At the DFT-r2SCAN level, Tl-site Cd (CdTl) (site 1 of 4) in Tl4SiS4 (Cc, #9) (Cd doping level: 6.25%) shows a lattice constant a of 13.04 Å, a lattice constant b of 11.19 Å, a lattice constant c of 7.576 Å, a mean distance from the doped site to its 9 nearest neighbours of 3.281 Å and a change in volume per atom of -0.698 %.
At the DFT-HSE06 level, a two-dimensional (2D) nanosheet of SiAsS shows a lattice constant a of 4.417 Å, a lattice constant b of 5.855 Å and a height between the outermost atoms of 2.779 Å.
According to DFT-r2SCAN, rhenium cadmium germanide (Re3CdGe2) (P6/mmm, #191) has a lattice constant a of 5.467 Å, a lattice constant c of 4.144 Å, a density of 12.64 g/cm³, a mean distance to the nearest neighbour of 2.626 Å and a mean distance from Re to its 10 nearest neighbours of 2.682 Å.
At the DFT-r2SCAN level, Ca2MgPt4Al3 intermetallic (P-4m2, #115) shows a lattice constant a of 4.153 Å and a lattice constant c of 10.92 Å.